Calculated properties

Q: What does transition-state theory on rev-vdW-DF2//r²SCAN+rVV10 give for the reaction HfCl4 → HfCl3* + Cl* at a full inhibitor layer of butanoic acid (bound by nPrCOOH + OH* → C4H7O2* + H2O; 5.0 per nm²) on a-HfO2 with an OH site density of 6.7 sites/nm² (10 Pa gas pressure, 1.19 nm² cell) (remark: not checked against measurements; from a constrained structure, not a true saddle; in the adsorbed product the ligand only bridges to the surface; one patch of a glass that a learned potential made; other bonds change too; the inhibitors move aside, over an unknown barrier; the product can fall back, so it assumes a further step that takes 1 s; the top may be a constrained point on the way into the layer; the top of the way in, as none of the reaction's own was located; with estimated vibrations)?
A: The log10(r_net / s⁻¹) per site at 150 °C, competing reactions neglected is -16.0, the log10(r_net / s⁻¹) per site at 250 °C, competing reactions neglected is -13.2 and the log10(r_net / s⁻¹) per site at 350 °C, competing reactions neglected is -12.2.

Task: estimate the transition-state theory on rev-vdW-DF2//r²SCAN+rVV10 result for the reaction RuO4 → RuO3* + O* at a full inhibitor layer of methanesulfonic acid (bound by MeSO3H → CH3SO3* + ½ H2; 5.6 per nm²) on bare TiN(100) slab (10 Pa gas pressure, 1.78 nm² cell) (remark: not checked against measurements; from a constrained structure, not a true saddle; its electronic state is in doubt; the adsorbed precursor is ionized, so this holds only at about one per cell; the final products' energy is unknown; with estimated vibrations).
Answer: log10(r_net / s⁻¹) per site at 150 °C, competing reactions neglected -47.4, log10(r_net / s⁻¹) per site at 250 °C, competing reactions neglected -38.5 and log10(r_net / s⁻¹) per site at 350 °C, competing reactions neglected -32.4

Task: estimate the transition-state theory on rev-vdW-DF2//r²SCAN+rVV10 result for the reaction C5H7N2* + H2 → IMe + H* at a full inhibitor layer of 1,3-dimethylimidazol-2-ylidene (bound by IMe → C5H7N2* + ½ H2; 3.4 per nm²) on clean (111) surface of copper (10 Pa gas pressure, 1.48 nm² cell) (remark: r2SCAN+rVV10 missed its lab check on layers' densities and losses; a higher saddle may lie on the way; the loss may only thin the layer).
Answer: log10(r_net / s⁻¹) per site at 150 °C, competing reactions neglected -7.1, log10(r_net / s⁻¹) per site at 250 °C, competing reactions neglected -5.1, log10(r_net / s⁻¹) per site at 350 °C, competing reactions neglected -3.8 and log10(r_net / s⁻¹) per site at 450 °C, competing reactions neglected -2.8

Task: estimate the transition-state theory on rev-vdW-DF2//r²SCAN+rVV10 result for the reaction Ru(tmm)(CO)3 → C7H5O3Ru* + H* (by C-H scission; Ru(tmm)(CO)3 = tricarbonyl(trimethylenemethane)ruthenium) at a full inhibitor layer of acetone (bound by acetone → C3H5O* + ½ H2; 4.4 per nm²) on clean (0001) surface of ruthenium (10 Pa gas pressure, 1.57 nm² cell) (remark: not checked against measurements; an unconfirmed saddle; assumes that the H is carried off; no path to this product was searched; the inhibitors move aside, over an unknown barrier; with estimated vibrations).
Answer: log10(r_net / s⁻¹) per site at 150 °C, competing reactions neglected -10.6, log10(r_net / s⁻¹) per site at 250 °C, competing reactions neglected -8.9 and log10(r_net / s⁻¹) per site at 350 °C, competing reactions neglected -7.6

Task: estimate the transition-state theory on r²SCAN+rVV10 result for the reaction RuCp2 → Ru(C5H5)* + C5H5* (RuCp2 = bis(cyclopentadienyl)ruthenium) on clean a-Al2O3 surface (10 Pa gas pressure, 1.11 nm² cell) (remark: this method missed its lab check on sticking probabilities; a lower path may exist; includes a rearrangement of the surface; one patch of a glass that a learned potential made; the product can fall back, so it assumes a further step that takes 1 s).
Answer: log10(r_net / s⁻¹) per site at 150 °C, competing reactions neglected -17.6, log10(r_net / s⁻¹) per site at 250 °C, competing reactions neglected -16.3, log10(r_net / s⁻¹) per site at 350 °C, competing reactions neglected -15.7 and log10(r_net / s⁻¹) per site at 450 °C, competing reactions neglected -15.3

Q: What does transition-state theory on optB88-vdW//r²SCAN+rVV10 give for the reaction MoH2(C5H5)* + H2 → MoH3(C5H5)* + H* (with that H on an atom that held the fragment) on methylated amorphous SiO2 (a model of SiOCH), with 2.8 Si-CH3 and 1.4 OH per nm², carrying the product of O-H* + MoCp2H2 → O-MoH2(C5H5)* + CpH (1.45 nm² cell, gas at 10 Pa) (remark: not checked against measurements; one patch of a glass that a learned potential made; the product can fall back, so it assumes a further step that takes 1 s; the slab may have a lower form; with estimated vibrations)?
A: The log10(r_net / s⁻¹) per site at 150 °C, competing reactions neglected is -26.1, the log10(r_net / s⁻¹) per site at 250 °C, competing reactions neglected is -23.3, the log10(r_net / s⁻¹) per site at 350 °C, competing reactions neglected is -21.4 and the log10(r_net / s⁻¹) per site at 450 °C, competing reactions neglected is -20.0.

Task: estimate the transition-state theory on r²SCAN+rVV10 result for the reaction [C4H9S]* + MoCl5 → Cl* + [C4H9S]MoCl4 at a full inhibitor layer of butanethiol (bound by BuSH → C4H9S* + ½ H2; 6.1 per nm²), less one molecule per cell, on bare W(110) (1.48 nm² cell, gas at 10 Pa) (remark: not checked against measurements; from a constrained structure, not a true saddle; the adsorbed precursor is ionized, so this holds only at about one per cell; the reference layer relaxed to a lower form; the top may be a constrained point on the way into the layer; with estimated vibrations).
Answer: log10(r_net / s⁻¹) per site at 250 °C, competing reactions neglected -2.5, log10(r_net / s⁻¹) per site at 400 °C, competing reactions neglected 2.3 and log10(r_net / s⁻¹) per site at 550 °C, competing reactions neglected 4.0

Task: estimate the transition-state theory on optB88-vdW//r²SCAN+rVV10 result for the reaction [C5H5N]* + Ru(tmm)(CO)3 → [C5H5N]Ru(tmm)(CO)2* + CO (Ru(tmm)(CO)3 = tricarbonyl(trimethylenemethane)ruthenium) at a full inhibitor layer of pyridine (bound by pyridine → C5H4N* + H*; 2.0 per nm²) on Mo native oxide, modeled as a-MoO3 with 4.1 OH/nm² (10 Pa gas pressure, 1.46 nm² cell) (remark: not checked against measurements; a structure isn't fully relaxed; from a constrained structure, not a true saddle; one patch of a glass that a learned potential made; with estimated vibrations).
Answer: log10(r_net / s⁻¹) per site at 150 °C, competing reactions neglected -16.3, log10(r_net / s⁻¹) per site at 250 °C, competing reactions neglected -13.3 and log10(r_net / s⁻¹) per site at 350 °C, competing reactions neglected -11.2

Task: estimate the transition-state theory on r²SCAN+rVV10 result for the reaction [C6H6N]* + Si(OH)(OtBu)3 → OH* + [C6H6N]Si(OtBu)3* (Si(OH)(OtBu)3 = tris(tert-butoxy)(hydroxy)silane) at a full inhibitor layer of aniline (bound by aniline → C6H6N* + ½ H2; 2.6 per nm²) on clean (110) surface of molybdenum (10 Pa gas pressure, 1.54 nm² cell) (remark: not checked against measurements; the product can fall back, so it assumes a further step that takes 1 s; with estimated vibrations).
Answer: log10(r_net / s⁻¹) per site at 150 °C, competing reactions neglected -21.3, log10(r_net / s⁻¹) per site at 250 °C, competing reactions neglected -18.1 and log10(r_net / s⁻¹) per site at 350 °C, competing reactions neglected -17.4

Task: estimate the transition-state theory on HSE06-D3(BJ)//r²SCAN+rVV10 result for the reaction O-[C3H9Si]* + Hf(NMe2)4 → O-Hf(NMe2)3* + [C3H9Si]NMe2 (Hf(NMe2)4 = tetrakis(dimethylamido)hafnium) at a full inhibitor layer of (dimethylamino)trimethylsilane (bound by SiMe3(NMe2) + H* → SiC3H9* + C2H7N; 3.4 per nm²) on Si(100)-2×1 fully covered by H–Si–Si–OH dimers with the same orientation along the row (10 Pa gas pressure, 1.18 nm² cell) (remark: not checked against measurements; from a constrained structure, not a true saddle; the final products' energy is unknown; with estimated vibrations).
Answer: log10(r_net / s⁻¹) per site at 150 °C, competing reactions neglected -52.5, log10(r_net / s⁻¹) per site at 250 °C, competing reactions neglected -43.5 and log10(r_net / s⁻¹) per site at 350 °C, competing reactions neglected -37.4

Task: estimate the transition-state theory on r²SCAN+rVV10 result for the reaction N-H* + Hf(NMe2)4 → N-Hf(NMe2)3* + HNMe2 (Hf(NMe2)4 = tetrakis(dimethylamido)hafnium) at a full inhibitor layer of (3-aminopropyl)triethoxysilane (bound by APTES → SiC9H22NO3* + H*; 1.7 per nm²), less one molecule per cell, on a-Si3N4 with 4.3 NH2/nm² and 4.3 NH/nm² (10 Pa gas pressure, 1.16 nm² cell) (remark: not checked against measurements; its edge-sharing tetrahedra may be unusually reactive; one patch of a glass that a learned potential made; the slab has a lower form; with estimated vibrations).
Answer: log10(r_net / s⁻¹) per site at 150 °C, competing reactions neglected 0.5, log10(r_net / s⁻¹) per site at 250 °C, competing reactions neglected -1.1 and log10(r_net / s⁻¹) per site at 350 °C, competing reactions neglected -2.2

Q: What does transition-state theory on rev-vdW-DF2//r²SCAN+rVV10 give for the reaction Ru(EtCp)2 → Ru(EtCp)* + EtCp* (Ru(EtCp)2 = bis(ethylcyclopentadienyl)ruthenium) at a full inhibitor layer of butanethiol (bound by BuSH + OH* → C4H9S* + H2O; 5.5 per nm²) on (0001) facet of wurtzite-type ZnO bearing 5.6 bridging hydroxyl (OH) groups per square nanometer (10 Pa gas pressure, 1.44 nm² cell) (remark: not checked against measurements; from a constrained structure, not a true saddle; the final products' energy is unknown; the polar slab has an unscreened field; with estimated vibrations)?
A: The log10(r_net / s⁻¹) per site at 150 °C, competing reactions neglected is -118.9, the log10(r_net / s⁻¹) per site at 250 °C, competing reactions neglected is -96.3 and the log10(r_net / s⁻¹) per site at 350 °C, competing reactions neglected is -81.0.

Task: estimate the transition-state theory on r²SCAN+rVV10 result for the reaction Mo(CO)2(NO)* + H2 → Mo(CO)(NO)(H2)* + CO (with further changes of bonds, with the co-reactant's H-H bond parted) on hydroxylated monoclinic ZrO2(-111), with 4.5 bridging OH per nm², carrying the product of O-H* + Mo(MeCp)(CO)2(NO) → O-Mo(CO)2(NO)* + MeCpH (1.33 nm² cell, gas at 10 Pa) (remark: not checked against measurements; other bonds change too; the reference surface relaxed to a lower form).
Answer: log10(r_net / s⁻¹) per site at 150 °C, competing reactions neglected -8.1, log10(r_net / s⁻¹) per site at 250 °C, competing reactions neglected -6.0, log10(r_net / s⁻¹) per site at 350 °C, competing reactions neglected -4.5 and log10(r_net / s⁻¹) per site at 450 °C, competing reactions neglected -3.5